{"formula": "Cr2Ta4O13", "sg": "C2/m, monoclinic", "xc": "DFT-PBE", "maximum local moment m_max [Bohr magnetons]": 2.26, "magnetization [T]": 0.00, "energy of the lowest non-ferromagnetic order relative to the ferromagnetic state [meV per magnetic atom]": -3}
{"formula": "Na3Co2O5", "sg": "P2_1/m, monoclinic", "xc": "r2SCAN+U", "remark": "the magnetic order is undecided", "maximum local moment m_max [Bohr magnetons]": 0.75, "magnetization [T]": 0.12, "energy of the lowest non-ferromagnetic order relative to the ferromagnetic state [meV per magnetic atom]": 0.0}